Simulation summary

- Mn_5/GaN(10-10) (clean surface), adsorption only, no surface reaction: rev-vdW-DF2 (remark: the same calculation in r2SCAN+rVV10 missed its lab check) energy of the heaped or upright form less the flat-lying form 0.94 eV
- Sn_Ga near the a-SiO₂/a-InGaZnO₄ interface, z = 2.6 Å into amorphous InGaZnO₄, with z = 0 at interface 1: HSE06 (remark: one site in one model; shallow levels aren't counted) stable charge across the gap of amorphous InGaZnO4 1 e
- anatase TiO₂ supercell of 8 formula units with 1 In substituting for Ti and 1 F for O, lowest arrangement found, stress-free, space group Cmm2: DD-PBE0 on r2SCAN+rVV10 geometries (remark: not checked against measurements) calculated band gap 3.62 eV
- vapor-phase AlBr₃(CO) splitting into neutral AlBr₃ and CO fragments: CCSD(T)//ωB97X-D3(BJ) (remark: not checked against measurements) bond dissociation energy at 0 K 0.44 eV
- NH₃ adlayer on Mo/Si-terminated t-MoSi₂(110), surface cell area 1.25 nm²: rev-vdW-DF2 (remark: the program warned about an electronic state) work function (5.6 per nm²) 2.41 eV, mean Bader charge per adsorbate (5.6 per nm²) -0.07 e
- gas-phase ion-pair dissociation e⁻ + TaOI → TaO⁺ + I⁻ + e⁻: r2SCAN-D4//ωB97X-D3(BJ) (remark: not checked against measurements; a ground state's spin is unsure) thermochemical threshold energy at 0 K 7.99 eV
- an isolated pair of neutral Cl and Co atoms, lowest electronic state found, relative to the separate atoms: scalar-relativistic LDA (remark: not checked against measurements) interaction energy (1.8 Å apart) -4.212 eV
- gaseous WCl5(OMe2): ωB97M-V//PBE0-D3(BJ) ground-state spin multiplicity 2